First-principles data

## Cl6 Re1 (P-31m, no. 162), +2% equibiaxial strain in (0001)
r2SCAN+rVV10 results
unit cell dimension a: 6.039 Å
unit-cell parameter c: 5.411 Å
calculated density: 3.876 g/cc
average nearest-neighbor distance: 2.286 Å
distance from rhenium to the closest atom in its first coordination shell: 2.286 Å
distance from Re to its farthest first-shell neighbor: 2.286 Å

## Bi2 I1 In1 S4 (C2/m, no. 12), -1.5% equibiaxial strain in (001)
DFT-r2SCAN results
unit cell dimension a: 12.53 Å
cell parameter along the b axis: 3.895 Å
unit-cell parameter c: 9.936 Å
calculated density: 6.009 g/cc
average nearest-neighbor distance: 2.730 Å
distance from iodine to the closest atom in its first coordination shell: 3.416 Å

## Mg2GdAg (I4/mmm), at 1.5 GPa
DFT-PBEsol results
unit cell dimension a: 4.890 Å
unit-cell parameter c: 6.954 Å
calculated density: 6.267 g/cc
average nearest-neighbor distance: 3.000 Å
distance from gadolinium to the closest atom in its first coordination shell: 3.000 Å
distance from Gd to its farthest first-shell neighbor: 3.000 Å

## Ca1 La2 Zn6 (P6/mmm, no. 191), [0001] axis strained uniaxially by +0.75%
DFT-r2SCAN results
unit cell dimension a: 7.825 Å
unit-cell parameter c: 3.827 Å
calculated density: 5.811 g/cc
average nearest-neighbor distance: 2.791 Å
distance from calcium to the closest atom in its first coordination shell: 3.204 Å
distance from Ca to its farthest first-shell neighbor: 3.204 Å

## In1 Ni2 Sm2 (Cmmm, no. 65)
DFT-PBEsol results
unit cell dimension a: 3.900 Å
cell parameter along the b axis: 13.79 Å
unit-cell parameter c: 3.875 Å
calculated density: 8.492 g/cc
average nearest-neighbor distance: 2.663 Å

## TiRuRhAl (F-43m)
DFT-r2SCAN results
unit cell dimension a: 6.053 Å
calculated density: 8.351 g/cc
average nearest-neighbor distance: 2.621 Å

## ε-FeSi
DFT-r2SCAN results
unit cell dimension a: 4.405 Å
calculated density: 6.524 g/cc
average nearest-neighbor distance: 2.257 Å
distance from iron to the closest atom in its first coordination shell: 2.257 Å
distance from Fe to its farthest first-shell neighbor: 2.701 Å
observed: a = 4.483 Å, density = 6.21 g/cm³ (cubic)

## LaRu2FeO6 (R3), -2.4% biaxial strain in the (0001) plane
DFT-r2SCAN results
unit cell dimension a: 5.283 Å
unit-cell parameter c: 14.32 Å
calculated density: 7.094 g/cc
average nearest-neighbor distance: 2.034 Å
distance from iron to the closest atom in its first coordination shell: 2.018 Å
distance from Fe to its farthest first-shell neighbor: 2.131 Å